{"compound": "tetragonal PaIrSi3", "space_group": "I4mm, No. 107", "method": "r²SCAN", "calculated electronic band gap [eV]": 0.00}
{"compound": "H–Si(O)–NH–Si(O)–F dimers at +2% strain", "method": "VASP (PBE, initial state)", "N 1s CLS [eV]": -0.33}
{"compound": "tetragonal K2HfCl6 (potassium hexachlorohafnate)", "space_group": "I4/m, No. 87", "method": "r2SCAN+rVV10", "enthalpy of formation [eV atom⁻¹]": -2.32, "lab value": "K2HfCl6 (Fm-3m): formation enthalpy = -1957 kJ/mol (298 K)"}
{"compound": "YInF6", "space_group": "Pmn21", "method": "r2SCAN+rVV10", "volumetric mass density [g/cm^3]": 5.71, "energy above the convex hull of competing phases [meV per atom]": 3, "cohesive energy per atom [eV atom⁻¹]": 5.23}
{"compound": "Si:As (35 nm, 3×10²⁰ cm⁻³) on Si:B (1×10¹⁸ cm⁻³) annealed for 0.05 s at 1250 °C", "method": "Our DFT code (PBEsol)", "dopant drive-in distance [nm]": 6.21, "electrical sheet resistance [Ω/sq]": 168, "slope of the dopant profile at the junction [nm/decade]": 0.878, "surface active concentration C_act [10¹⁹ cm⁻³]": 21.2}
{"compound": "solid solution of 2 mol% GaN in AlN, Mg-doped at a level of 10^15.2 cm⁻³, grown under hydrogen (10^0 bar, 1250 °C, anion share 1) and thermally annealed at 1250 °C", "method": "VASP (PBEsol with hybrid band edges)", "remark": "hydrogen from H2 or its compound with the anion, whichever gives it the lower chemical potential", "acceptor ionisation energy [eV]": 1.20}
{"compound": "PbMgI4", "space_group": "P-3m1", "system": "(0001) surface, another cut", "method": "r2SCAN+rVV10", "surface formation energy [J/m2]": 0.10}
{"compound": "SnS, doped with 10^19.6 cm⁻³ Na, grown at 550 °C with anion share 1", "method": "VASP (PBEsol)", "remark": "in holes, at the solubility limit", "log₁₀(doping limit/cm⁻³)": 20.55}